[WC] PbRu2S6 (space group P-31m), under 4 GPa: computed energy gap = 0.00 eV